{"formula": "parallel-aligned WSe2 bilayer undergoing in-plane interlayer translation from AbA BcB to AbA CaC registry", "case": "-1% in-plane biaxial strain, sites labeled bottom to top, uppercase for anions and lowercase for cations", "xc": "DFT-LDA", "remark": "the same calculation in r2SCAN+rVV10 missed its lab check", "shear soliton width (Frenkel-Kontorova model) [nm]": 4.05}
{"formula": "bilayer SnSe2 in antiparallel alignment as it slides from the AbC AcB to the AbC BaC configuration", "case": "8 GPa out-of-plane compression, bottom-to-top site notation, anions capitalized", "xc": "r2SCAN+rVV10", "remark": "this method missed its lab check", "shear soliton width (Frenkel-Kontorova model) [nm]": 1.62}
{"formula": "an antiparallel bilayer of HfS2 sliding from AbC AcB to AbC BaC stacking", "case": "under a vertical pressure of 2 GPa, sites lettered from the bottom, anions in capitals", "xc": "DFT-LDA", "remark": "the same calculation in r2SCAN+rVV10 missed its lab check", "shear soliton width (Frenkel-Kontorova model) [nm]": 3.51}
{"formula": "sliding parallel H-MoTe2 bilayer (initial stacking AbA BcB, final stacking AbA CaC)", "case": "-4% in-plane biaxial strain, sites labeled bottom to top, uppercase for anions and lowercase for cations", "xc": "r2SCAN+rVV10", "remark": "this method missed its lab check", "shear soliton width (Frenkel-Kontorova model) [nm]": 4.47}
{"formula": "bilayer ZrSe2 in antiparallel alignment as it slides from the AbC AcB to the AbC BaC configuration", "case": "-4% in-plane biaxial strain, sites labeled bottom to top, uppercase for anions and lowercase for cations", "xc": "DFT-LDA", "remark": "the same calculation in r2SCAN+rVV10 missed its lab check; rough, as the gap is nearly or fully closed", "shear soliton width (Frenkel-Kontorova model) [nm]": 3.68}
{"formula": "parallel-aligned MoSe2 bilayer undergoing in-plane interlayer translation from AbA BcB to AbA CaC registry", "case": "-4% in-plane biaxial strain, sites labeled bottom to top, uppercase for anions and lowercase for cations", "xc": "optB86b-vdW", "remark": "the same calculation in r2SCAN+rVV10 missed its lab check; sensitive to the choice of valence shells", "shear soliton width (Frenkel-Kontorova model) [nm]": 4.57}
{"formula": "a bilayer of α-In2Se3-type Ga2S3 (fourfold side up) on α-In2Se3-type Ga2S3 (fourfold side down) sliding from AbBcA BaCcB to AbBcA CbAaC stacking", "case": "sites lettered from the bottom, anions in capitals", "xc": "rev-vdW-DF2", "remark": "the same calculation in r2SCAN+rVV10 missed its lab check; sensitive to the choice of valence shells", "shear soliton width (Frenkel-Kontorova model) [nm]": 3.85}
{"formula": "AbBcA BaCcB → AbBcA CbAaC sliding pathway of bilayer α-In2Se3 with its four-coordinate sides on the outside", "case": "+1% in-plane biaxial strain, sites labeled bottom to top, uppercase for anions and lowercase for cations", "xc": "r2SCAN+rVV10", "remark": "this method missed its lab check", "shear soliton width (Frenkel-Kontorova model) [nm]": 3.42}
{"formula": "parallel bilayer InSe sliding from the AbbA BccB to the AbbA CaaC configuration", "case": "stacking listed bottom to top, anions in uppercase", "xc": "r2SCAN+rVV10", "remark": "this method missed its lab check", "shear soliton width (Frenkel-Kontorova model) [nm]": 3.61}
{"formula": "bilayer SnS2 in antiparallel alignment as it slides from the AbC AcB to the AbC BaC configuration", "case": "8 GPa out-of-plane compression, bottom-to-top site notation, anions capitalized", "xc": "r2SCAN+rVV10", "remark": "this method missed its lab check", "shear soliton width (Frenkel-Kontorova model) [nm]": 1.71}
{"formula": "parallel-aligned WS2 bilayer undergoing in-plane interlayer translation from AbA BcB to AbA CaC registry", "case": "+1% in-plane biaxial strain, sites labeled bottom to top, uppercase for anions and lowercase for cations", "xc": "optB86b-vdW", "remark": "the same calculation in r2SCAN+rVV10 missed its lab check; sensitive to the choice of valence shells", "shear soliton width (Frenkel-Kontorova model) [nm]": 4.16}
{"formula": "bilayer of α-In2Se3-type Ga2Se3 (fourfold side down) on α-In2Se3-type Ga2Se3 (fourfold side up) sliding from AcBbA BcCaB to AcBbA CaAbC stacking", "case": "stacking listed bottom to top, anions in uppercase", "xc": "r2SCAN+rVV10", "remark": "this method missed its lab check", "shear soliton width (Frenkel-Kontorova model) [nm]": 4.32}
{"formula": "parallel BN bilayer along the Ab Bc → Ab Ca sliding path", "case": "+1% in-plane biaxial strain, sites labeled bottom to top, uppercase for anions and lowercase for cations", "xc": "rev-vdW-DF2", "remark": "the same calculation in r2SCAN+rVV10 missed its lab check; sensitive to the choice of valence shells", "shear soliton width (Frenkel-Kontorova model) [nm]": 6.83}
{"formula": "bilayer HfSe2 in antiparallel alignment as it slides from the AbC AcB to the AbC BaC configuration", "case": "stacking listed bottom to top, anions in uppercase", "xc": "optB86b-vdW", "remark": "the same calculation in r2SCAN+rVV10 missed its lab check; sensitive to the choice of valence shells", "shear soliton width (Frenkel-Kontorova model) [nm]": 4.47}
{"formula": "bilayer PtS2 in antiparallel alignment as it slides from the AbC AcB to the AbC BaC configuration", "case": "+4% in-plane biaxial strain, sites labeled bottom to top, uppercase for anions and lowercase for cations", "xc": "r2SCAN+rVV10", "remark": "this method missed its lab check", "shear soliton width (Frenkel-Kontorova model) [nm]": 3.23}
{"formula": "bilayer PtSe2 in antiparallel alignment as it slides from the AbC AcB to the AbC BaC configuration", "case": "-2% in-plane biaxial strain, sites labeled bottom to top, uppercase for anions and lowercase for cations", "xc": "rev-vdW-DF2", "remark": "the same calculation in r2SCAN+rVV10 missed its lab check; sensitive to the choice of valence shells", "shear soliton width (Frenkel-Kontorova model) [nm]": 2.73}
{"formula": "parallel-aligned MoS2 bilayer undergoing in-plane interlayer translation from AbA BcB to AbA CaC registry", "case": "stacking listed bottom to top, anions in uppercase", "xc": "DFT-LDA", "remark": "the same calculation in r2SCAN+rVV10 missed its lab check", "shear soliton width (Frenkel-Kontorova model) [nm]": 3.51}